WGeSi [Cm], (010) surface, 9.2 Å film by PBEsol -> surface formation energy 2.20 J/m2
CoNiAl2 [P4/mmm], (110) surface, 4.1 Å film by PBE -> surface formation energy 1.88 J/m2
(100) Ga3PBi2 surface [Imm2, orthorhombic], 8.5 Å thick by r²SCAN+SOC (remark: doubtful: it includes the strain energy of another functional's geometry) -> surface formation energy 0.43 J/m2
(001) PtPdTe4 surface [P21/c, monoclinic], 6.6 Å thick by PET-OMAD-S (machine-learned potential) -> surface formation energy 0.30 J/m2
(11-20) Au2Ge2Te5 surface [P-3m1, trigonal], 8.4 Å thick by PET-OMAD-S (machine-learned potential) -> surface formation energy 0.43 J/m2
(0001) tellurium surface [P3121, trigonal], 10.0 Å thick by PET-OMat-S+D3(BJ) (machine-learned potential) -> surface formation energy 0.55 J/m2
MgZnO2 [P3m1], (11-20) surface, 4.9 Å film by PBE+D3 (remark: doubtful: it includes the strain energy of another functional's geometry) -> surface formation energy 1.46 J/m2
(001) B31 manganese phosphide surface, 5.8 Å thick by PET-OMat-S (machine-learned potential) -> surface formation energy 1.84 J/m2
(100) TaVN2 surface [Imm2, orthorhombic], 7.1 Å thick by PBE -> surface formation energy 3.23 J/m2
(11-20) ordered PbTe0.5S0.5 surface [R-3m, rhombohedral], 4.4 Å thick by r2SCAN -> surface formation energy 0.20 J/m2
(0001) D019 WIr3 surface, 4.4 Å thick by rev-vdW-DF2 (remark: doubtful: it includes the strain energy of another functional's geometry) -> surface formation energy 3.00 J/m2
(100) NbW surface [Cmmm, orthorhombic], 11.2 Å thick by PW91 (remark: doubtful: it includes the strain energy of another functional's geometry) -> surface formation energy 3.29 J/m2
(10-10) wurtzite gallium arsenide surface [P63mc, hexagonal], 7.0 Å thick by PET-MAD-S 1.6 (machine-learned potential) -> surface formation energy 0.58 J/m2 [experimental value: GaAs (F-43m): surface energy 0.76 J/m² ((110) face, fracture surface energy)]
(100) aluminum antimonide surface [I-4m2, tetragonal], 5.4 Å thick by PET-OMAD-S (machine-learned potential) -> surface formation energy 0.38 J/m2
MnP-type PdSi [Pnma], (010) surface, 3.5 Å film by r2SCAN (remark: doubtful: it includes the strain energy of another functional's geometry) -> surface formation energy 1.44 J/m2
(10-10) NbSiC2 surface [P63mc, hexagonal], 5.5 Å thick by r²SCAN+rVV10 (remark: doubtful: it includes the strain energy of another functional's geometry) -> surface formation energy 1.92 J/m2
(010) TiPdSi2 surface [Pmc21, orthorhombic], 4.8 Å thick by LDA (remark: doubtful: it includes the strain energy of another functional's geometry) -> surface formation energy 1.70 J/m2
(110) TaWMo2 surface [Fm-3m, cubic], 6.7 Å thick by PET-OMAD-S (machine-learned potential) -> surface formation energy 3.18 J/m2
(11-20) Ga3PAsSb surface [P3m1, trigonal], 8.1 Å thick by PET-OMat-S (machine-learned potential) -> surface formation energy 0.46 J/m2
Al3PAs2 [P3m1], (11-20) surface, 4.0 Å film by PBE (remark: doubtful: it includes the strain energy of another functional's geometry) -> surface formation energy 0.62 J/m2
(110) pyrite-type iridium oxide surface, 5.2 Å thick by PBE (remark: doubtful: it includes the strain energy of another functional's geometry) -> surface formation energy 1.98 J/m2
(100) lithium metagermanate surface [Cmc21, orthorhombic], 4.8 Å thick by PBE+D3(BJ) (remark: doubtful: it includes the strain energy of another functional's geometry) -> surface formation energy 0.94 J/m2
(010) Ga2AlN3 surface [Imm2, orthorhombic], 19.1 Å thick by revPBE (remark: doubtful: it includes the strain energy of another functional's geometry) -> surface formation energy 1.72 J/m2
HfTi2N3 [I4/mmm], (110) surface, 6.5 Å film by PET-OMat-S (machine-learned potential) -> surface formation energy 1.11 J/m2